Computed values

* tetragonal zirconium dioxide, at p = 3 GPa: DFT-PBEsol a 3.572 Å, lattice parameter c 5.138 Å, ρ 6.241 g/cm3, mean nearest-neighbour distance 2.076 Å, shortest Zr–neighbor distance in the first coordination shell 2.076 Å, longest Zr–neighbour distance in the first coordination sphere 2.076 Å; vs lab value: ZrO2 (tetragonal, P42/nmc) at ambient pressure: a = 5.11 Å (face-centred fluorite-type cell), density 6.1 g/cm³ (theoretical density)
* orthorhombic bismuth niobate (Cmmm): DFT-PBEsol a 7.172 Å, cell length b 7.265 Å, lattice parameter c 3.215 Å, ρ 7.253 g/cm3, mean nearest-neighbour distance 2.032 Å, shortest O–neighbor distance in the first coordination shell 1.932 Å; vs lab value: BiNbO4 (phase not stated): density 7.297 g/cm³ (from XRD lattice parameters)
* tetragonal distrontium rhodate (I4/mmm): DFT-PBE a 3.926 Å, lattice parameter c 12.75 Å, ρ 5.781 g/cm3, mean nearest-neighbour distance 2.132 Å, shortest Rh–neighbor distance in the first coordination shell 1.963 Å, longest Rh–neighbour distance in the first coordination sphere 2.068 Å; vs lab value: a = 3.85, c = 12.9 Å (K2NiF4 type, sample not phase-pure, X-ray diffraction)
* trigonal ordered Ga0.5In0.5N (P3m1), at p = 0.5 GPa: DFT-PBE a 3.394 Å, lattice parameter c 5.556 Å, ρ 6.368 g/cm3, mean nearest-neighbour distance 2.015 Å, mean In-site bond distance (CN = 4) 2.142 Å
* Cs2Au2I3Cl3 (Fmm2): DFT-PBE a 11.66 Å, cell length b 11.69 Å, lattice parameter c 11.53 Å, ρ 4.845 g/cm3, mean nearest-neighbour distance 2.794 Å
* tetragonal Mg5Zn2O7 (I4/mmm), uniaxial strain ε = +1.2% along [001]: DFT-PBE a 3.015 Å, lattice parameter c 30.25 Å, ρ 4.400 g/cm3, mean nearest-neighbour distance 2.131 Å, shortest Mg–neighbor distance in the first coordination shell 2.128 Å, longest Mg–neighbour distance in the first coordination sphere 2.157 Å
* monoclinic WMo6C7 (Cm), (100) biaxial strain, ε = -2%: DFT-PBE a 7.670 Å, cell length b 2.859 Å, lattice parameter c 12.94 Å, ρ 9.879 g/cm3, mean nearest-neighbour distance 2.153 Å, shortest W–neighbor distance in the first coordination shell 2.154 Å
* MnFeNi2 (Pmmm): DFT-PBE a 2.628 Å, cell length b 3.425 Å, lattice parameter c 5.267 Å, ρ 7.994 g/cm3, mean nearest-neighbour distance 2.522 Å, shortest Ni–neighbor distance in the first coordination shell 2.515 Å